First-principles data

cyclo-[CH2CH2CH2CHCH] on Al-terminated NiAl(100) / detailed balance with unit sticking on RPBE//rev-vdW-DF2 (remark: the same calculation in rev-vdW-DF2 missed its lab check on binding energies) / log10(k_des/s⁻¹) at 200 °C 8.9 / log10(k_des/s⁻¹) at 300 °C 10.4 / log10(k_des/s⁻¹) at 400 °C 11.5
Rh(EtCp)(chd) adsorbed on Rh(100), chd: 1,3-cyclohexadiene / detailed balance with unit sticking on r2SCAN+rVV10//rev-vdW-DF2 (remark: the same calculation in rev-vdW-DF2 missed its lab check on binding energies) / log10(k_des/s⁻¹) at 200 °C -7.5 / log10(k_des/s⁻¹) at 300 °C -3.1 / log10(k_des/s⁻¹) at 400 °C -0.1
Al(CH3)2Cp adsorbed on Al/Cu-terminated η2-CuAl(001) (axes b < c < a) / detailed balance with unit sticking on optB88-vdW//rev-vdW-DF2 (remark: the same calculation in rev-vdW-DF2 missed its lab check on binding energies) / log10(k_des/s⁻¹) at 200 °C 1.8 / log10(k_des/s⁻¹) at 300 °C 4.7 / log10(k_des/s⁻¹) at 400 °C 6.7
N2H4/Ir(100) / detailed balance with unit sticking on optB88-vdW//rev-vdW-DF2 (remark: the same calculation in rev-vdW-DF2 missed its lab check on binding energies) / log10(k_des/s⁻¹) at 200 °C -2.0 / log10(k_des/s⁻¹) at 300 °C 1.4 / log10(k_des/s⁻¹) at 400 °C 3.7
adsorbed CHCOH on Al/Ru-terminated RuAl(110) / detailed balance with unit sticking on r2SCAN+rVV10//rev-vdW-DF2 (remark: the same calculation in rev-vdW-DF2 missed its lab check on binding energies; the slab's lower magnetic state isn't used) / log10(k_des/s⁻¹) at 200 °C -21.0 / log10(k_des/s⁻¹) at 300 °C -14.2 / log10(k_des/s⁻¹) at 400 °C -9.4
Al(acac)Cl2 adsorbed on Al-terminated Ni2Al3(10-11), acac: acetylacetonate / detailed balance with unit sticking on rev-vdW-DF2 (remark: this method missed its lab check on binding energies) / log10(k_des/s⁻¹) at 200 °C -10.5 / log10(k_des/s⁻¹) at 300 °C -5.3 / log10(k_des/s⁻¹) at 400 °C -1.7
CH3N(CH3)CH2C(CH3)O on the θ-CuAl2(101) surface terminated by Al and Cu / detailed balance with unit sticking on optB88-vdW//rev-vdW-DF2 (remark: the same calculation in rev-vdW-DF2 missed its lab check on binding energies) / log10(k_des/s⁻¹) at 200 °C -1.8 / log10(k_des/s⁻¹) at 300 °C 2.0 / log10(k_des/s⁻¹) at 400 °C 4.7
adsorbed SiH3CH3 on the Mo–Si-terminated t-MoSi2(110) surface (t = tetragonal) / detailed balance with unit sticking on RPBE//rev-vdW-DF2 (remark: the same calculation in rev-vdW-DF2 missed its lab check on binding energies) / log10(k_des/s⁻¹) at 200 °C 10.3 / log10(k_des/s⁻¹) at 300 °C 11.3 / log10(k_des/s⁻¹) at 400 °C 12.0